First-principles data

With PBEsol, we obtain for a neutral Cl vacancy in Cs2SnCl6 in Fm-3m (36-atom cell) (remark: doubtful: the moment doesn't fit the electron count, so bands are partly filled on this k-mesh) a net spin moment of the cell of 0.750 μB and a largest spin moment on one atom of 0.265 μB.
With rev-vdW-DF2, we obtain for the titanium tin molybdenum selenide Ti2Sn2MoSe10 in C2, No. 5 a formation energy of -0.64 eV/atom.
With r2SCAN, we obtain for the (110) surface plane of Li2VO2F (lithium vanadium oxyfluoride) in C2/m, No. 12 (7.9-Å-thick slab) an electron affinity of 2.56 eV.
Calculations on the cobalt nickel silicide Co4NiSi10 in R-3m, No. 166 with LDA yield a formation energy of -0.61 eV/atom.